Computed values

CaCuCrTe3 (P21/m)
functional: r2SCAN+rVV10
distance between nearest copper atoms: 2.58 Å
Cu–Te nearest-neighbor distance: 2.64 Å
Cr–Te nearest-neighbor distance: 2.74 Å
Ca–Te nearest-neighbor distance: 3.18 Å

CaAu2SnSe4 (I222)
functional: r2SCAN+rVV10
Au–Se nearest-neighbor distance: 2.43 Å
Sn–Se nearest-neighbor distance: 2.56 Å
Ca–Se nearest-neighbor distance: 2.93 Å

Ce2NpN4 (Pbam)
functional: r²SCAN
Np–N nearest-neighbor distance: 2.08 Å
Ce–N nearest-neighbor distance: 2.33 Å

HfTiInC (P-3m1)
functional: r²SCAN
Ti–C nearest-neighbor distance: 2.16 Å
Hf–C nearest-neighbor distance: 2.24 Å
Ti–In nearest-neighbor distance: 3.03 Å

YbFe6Ge6 (P6/mmm)
functional: r²SCAN
Fe–Ge nearest-neighbor distance: 2.51 Å
distance between nearest germanium atoms: 2.52 Å
Yb–Ge nearest-neighbor distance: 2.81 Å

KYCuBr6 (C2)
functional: r2SCAN+rVV10
Cu–Br nearest-neighbor distance: 2.44 Å
Y–Br nearest-neighbor distance: 2.71 Å
K–Br nearest-neighbor distance: 3.24 Å

Sc2Rh6C (Fm-3m)
functional: r²SCAN
Rh–C nearest-neighbor distance: 2.03 Å
Sc–Rh nearest-neighbor distance: 2.81 Å

LiLa3GeS7 (P63)
functional: r²SCAN
Ge–S nearest-neighbor distance: 2.18 Å
Li–S nearest-neighbor distance: 2.62 Å
La–S nearest-neighbor distance: 2.88 Å

Rb2YUSe4 (P2/m)
functional: r2SCAN+rVV10
Y–Se nearest-neighbor distance: 2.89 Å
U–Se nearest-neighbor distance: 2.95 Å
Rb–Se nearest-neighbor distance: 3.40 Å

Co2Sn13 (P-1)
functional: r²SCAN
Co–Sn nearest-neighbor distance: 2.40 Å
distance between nearest tin atoms: 2.88 Å

RbAgPdCl6 (P312)
functional: r2SCAN+rVV10
Pd–Cl nearest-neighbor distance: 2.33 Å
Ag–Cl nearest-neighbor distance: 2.70 Å
Rb–Cl nearest-neighbor distance: 3.22 Å

Zr2GaBi3 (P-4m2)
functional: r²SCAN
Ga–Bi nearest-neighbor distance: 2.87 Å
Zr–Bi nearest-neighbor distance: 3.07 Å
Zr–Ga nearest-neighbor distance: 3.07 Å

ZnBeTe2 (R3m)
functional: r2SCAN+rVV10
Be–Te nearest-neighbor distance: 2.44 Å
Zn–Te nearest-neighbor distance: 2.59 Å

LaRh2As2 (P4/nmm)
functional: r²SCAN
Rh–As nearest-neighbor distance: 2.45 Å
La–As nearest-neighbor distance: 3.25 Å

NaSrFeF6 (P212121)
functional: r2SCAN+U
Fe–F nearest-neighbor distance: 1.93 Å
Na–F nearest-neighbor distance: 2.22 Å
Sr–F nearest-neighbor distance: 2.39 Å

MnF5 (Pbcm)
functional: r2SCAN+U+rVV10
Mn–F nearest-neighbor distance: 1.70 Å

Ra2SnTe2S2 (P21/m)
functional: r2SCAN+rVV10
Sn–S nearest-neighbor distance: 2.41 Å
Sn–Te nearest-neighbor distance: 2.72 Å
Ra–S nearest-neighbor distance: 3.28 Å

Mn2NiPt8 (C2/m)
functional: r²SCAN
Mn–Pt nearest-neighbor distance: 2.69 Å
distance between nearest platinum atoms: 2.70 Å
Ni–Pt nearest-neighbor distance: 2.71 Å

Ni20Ga3B6 (Fm-3m)
functional: r²SCAN
Ni–B nearest-neighbor distance: 2.05 Å
Ni–Ga nearest-neighbor distance: 2.38 Å

Sr2MgS3 (P-3m1)
functional: r²SCAN
Mg–S nearest-neighbor distance: 2.73 Å
Sr–S nearest-neighbor distance: 2.97 Å

Ta (P63/mmc)
functional: r²SCAN
distance between nearest tantalum atoms: 2.66 Å

CuFe2O4 (P4122)
functional: r2SCAN+U
Fe–O nearest-neighbor distance: 1.86 Å
Cu–O nearest-neighbor distance: 1.97 Å

TmSCl (Pmmn)
functional: r2SCAN+rVV10
Tm–Cl nearest-neighbor distance: 2.61 Å
Tm–S nearest-neighbor distance: 2.66 Å

Cu2Ta4O11 (C2/c)
functional: r²SCAN
Cu–O nearest-neighbor distance: 1.86 Å
Ta–O nearest-neighbor distance: 1.91 Å

Sr5Pu3O12 (P-62m)
functional: r²SCAN
Pu–O nearest-neighbor distance: 2.08 Å
Sr–O nearest-neighbor distance: 2.47 Å

Ba2CuBr6 (P21/c)
functional: r2SCAN+rVV10
Cu–Br nearest-neighbor distance: 2.43 Å
Ba–Br nearest-neighbor distance: 3.25 Å

TlSnSbBr6 (P42nm)
functional: r2SCAN+rVV10
Sb–Br nearest-neighbor distance: 2.78 Å
Sn–Br nearest-neighbor distance: 2.90 Å
Tl–Br nearest-neighbor distance: 3.22 Å

CrRh3 (Pm-3m)
functional: r²SCAN
Cr–Rh nearest-neighbor distance: 2.68 Å

NaTlPb2Br6 (R3)
functional: r2SCAN+rVV10
Na–Br nearest-neighbor distance: 2.96 Å
Pb–Br nearest-neighbor distance: 2.98 Å
Tl–Br nearest-neighbor distance: 3.22 Å

Co4Al (I4/m)
functional: r²SCAN
distance between nearest cobalt atoms: 2.44 Å
Co–Al nearest-neighbor distance: 2.51 Å

Li5Au2Tl (I4/mmm)
functional: r²SCAN
Li–Au nearest-neighbor distance: 2.65 Å
distance between nearest lithium atoms: 2.97 Å
Li–Tl nearest-neighbor distance: 2.97 Å

Sr4Ca3Au2 (C2/m)
functional: r²SCAN
Ca–Au nearest-neighbor distance: 3.01 Å
Sr–Au nearest-neighbor distance: 3.20 Å
Sr–Ca nearest-neighbor distance: 3.85 Å